DFT results

crystal  case  method  remark  result
H/Si(110) at a coverage of one H on every top-layer Si atom  etch step (*Si)(*SiH)2Si(OH) + H2O(g) + H2O(g) → (*SiH)2Si(OH)2 + *SiH + H2O(g) (H2O breaking the Si-Si back bond, with a second H2O as the proton's relay), 1.25 nm² slab model  HSE06-D3(BJ)//r2SCAN+rVV10  its k-points omit Γ, so the gap may be too wide  calculated energy gap E$_g$ of the thin slab with its surface states prior to the reaction 2.51 eV; slab HOMO energy vs. vacuum before the reaction step -5.63 eV; lowest unoccupied level of the slab relative to the vacuum level before reaction -3.12 eV; calculated thin-slab E$_{gap}$ incl. surface states after reaction and desorption of any volatile product 2.55 eV; vacuum-aligned highest occupied level of the product slab, free of gaseous products -5.52 eV; bottom of the slab's unoccupied states relative to vacuum at the end of the step, with any evolved gas removed -2.97 eV
amorphous SiO$_2$ with a surface F coverage of 4.1 nm⁻²  etch step (*O)SiF3 + FNO(g) → *ONO + SiF4(g) (FNO breaking the last Si-O back bond; once the site has reacted with 1 HF), Si site with initial Si-F bond lengths of 1.56, 1.57 and 1.57 Å and Si-O of 1.61 Å, cleavage of the 1.61 Å bond, 1.45 nm² surface cell  HSE06-D3(BJ)//r2SCAN+rVV10  one edge is a state of the slab's back; one patch of a glass that a learned potential made; one site of one small amorphous model; the surface is metastable, as it has a lower form  calculated energy gap E$_g$ of the thin slab with its surface states prior to the reaction 7.62 eV; slab HOMO energy vs. vacuum before the reaction step -9.85 eV; lowest unoccupied level of the slab relative to the vacuum level before reaction -2.23 eV; calculated thin-slab E$_{gap}$ incl. surface states after reaction and desorption of any volatile product 5.06 eV; vacuum-aligned highest occupied level of the product slab, free of gaseous products -8.91 eV; bottom of the slab's unoccupied states relative to vacuum at the end of the step, with any evolved gas removed -3.86 eV
unpassivated β-Si$_3$N$_4$ (0001) surface  etch step CF3I(g) → CF2 (on 1 N) + F (on 1 Si) + I (on 1 Si) (CF3I breaking its C-I bond), 1.50 nm² slab model  HSE06-D3(BJ)//r2SCAN+rVV10  the surface is metastable, as it has a lower form  calculated energy gap E$_g$ of the thin slab with its surface states prior to the reaction 3.77 eV; slab HOMO energy vs. vacuum before the reaction step -6.76 eV; lowest unoccupied level of the slab relative to the vacuum level before reaction -2.99 eV; calculated energy gap E$_g$ of the thin slab with its surface states at the transition state 1.34 eV; calculated thin-slab energy gap with the products still on the surface, taking surface states into account 3.22 eV